First-principles data

According to HSE06-D3(BJ)//r2SCAN+rVV10, the etch step CF3(g) → CF3 (on the site's neighbour Si), with none of the surface's bonds parted (the first reaction of CF3• near the Si-Si back bond of (*Si)2(*SiF)SiF) on Si(100)-(2×1):F with one F per dimer atom (simulation cell of 1.18 nm²) (remark: not checked against measurements) has an energy change on adsorption of the intact reactant (negative if bound) of -0.17 eV and an energy of the product state with respect to the non-interacting reactants of 0.04 eV.

According to HSE06-D3(BJ)//r2SCAN+rVV10, the reaction O-Ni(dmap)* + H2O → O-Ni(OH)* + Hdmap (co-reactant's ligand exchange; following O-H* + Ni(dmap)2 → O-Ni(dmap)* + Hdmap; the grafted Ni is bonded to one O of the surface; dmap = 1-dimethylamino-2-propoxo) on low-cristobalite SiO2(101) with 4.9 single silanol groups per square nanometre (A = 1.63 nm² per surface cell) (remark: not checked against measurements; the reference surface isn't in its lowest form; the reference surface relaxed to a lower form) has an energy of adsorption before reaction, with negative values for bound states of -0.79 eV, an energy of the separated products relative to the separated reactants of 1.19 eV, an energy change from separated reactants to products still adsorbed on the surface of -0.28 eV and a desorption energy of the gaseous product of 1.47 eV.